First-principles data

Task: estimate the DFT (r2SCAN) result for Nb3Te (space group Pm-3n).
Answer: shear modulus 92.1 GPa, Young's modulus 235 GPa, Poisson ratio 0.28, density 9.22 g/cm³, hydrostatic bulk modulus 176 GPa and universal anisotropy index 0.09

Task: estimate the DFT (r2SCAN) result for monoclinic Mo3V6Nb (space group P2_1/m).
Answer: nearest neighbours (V–Mo) 2.58 Å, nearest neighbours (V–V) 2.64 Å and nearest neighbours (Nb–V) 2.67 Å

Task: estimate the hybrid DFT (HSE06) result for orthorhombic InFeBa2O5 (space group Imma).
Answer: calculated least direct gap 3.12 eV

Task: estimate the r2SCAN+rVV10 result for Cs2RhO3 (space group Cmcm).
Answer: mean Bader charge (Cs) 0.87 e, mean Bader charge (Rh) 1.16 e and mean Bader charge (O) -0.97 e

Q: What does DFT (r2SCAN) give for orthorhombic Al2Au5Ca (space group Immm)?
A: The field gradient Vzz (Ca) is 1.80 ×10²¹ V/m², the field gradient's asymmetry (Ca) is 0.69, the quadrupole coupling size (Ca) is 1.78 MHz, the highest NQR line (Ca) is 0.362 MHz, the field gradient Vzz (Al) is 2.81 ×10²¹ V/m² and the field gradient's asymmetry (Al) is 0.54.

Task: estimate the r2SCAN+rVV10 result for triclinic PdSe2Br6 (space group P-1).
Answer: nearest neighbours (Se–Br) 2.33 Å, nearest neighbours (Pd–Se) 2.41 Å and nearest neighbours (Pd–Br) 2.46 Å

Q: What does r2SCAN+rVV10 give for rhombohedral Bi3Rb4SbSe8 (space group R-3m)?
A: The electrons per atom (filled shells, Rb 4p) is 6.0, the band centre from the valence band top (filled shells, Rb 4p) is -10.92 eV, the electrons per atom (filled shells, Bi 6s) is 2.0, the band centre from the valence band top (filled shells, Bi 6s) is -10.00 eV, the electrons per atom (filled shells, Bi 6p) is 2.3 and the electrons per atom (filled shells, Sb 5s) is 2.0.

Q: What does r2SCAN+rVV10 give for rhombohedral BiRa6Br8 (space group R-3)?
A: The calculated band gap with spin-orbit coupling is 0.00 eV.

Q: What does r2SCAN shifted to the HSE06 gap give for monoclinic ZnHg2PbF8 (space group P2/m)?
A: The refractive index at long wavelengths is 1.75, the electronic permittivity is 3.07, the refractive index at 589 nm is 1.79, the birefringence at long wavelengths is 0.040, the birefringence at 589 nm is 0.044 and the Abbe number is 29.

Q: What does DFT (r2SCAN) give for trigonal NiCrSb2 (space group P-3m1)?
A: The colour CIELAB (L*) is 77, the colour CIELAB (a*) is 2, the colour CIELAB (b*) is 5 and the colour CIELAB (C*) is 5.

Task: estimate the r2SCAN+U+rVV10 result for rhombohedral Mn2AgNaBr6 (space group R3).
Answer: mean electron effective mass 0.30 m_e

Q: What does DFT (r2SCAN) give for Fe3NiP2 (space group Pmc21)?
A: The net magnetic moment is 0.7 μB/atom.